DFT results

At the r2SCAN+U+rVV10 level, RbBiCo₂Cl₈ (space group R-3) shows a mean Bader basin volume (Rb) of 29.5 Å³, a mean Bader basin volume (Bi) of 20.2 Å³, a mean Bader basin volume (Co) of 12.9 Å³ and a mean Bader basin volume (Cl) of 30.7 Å³.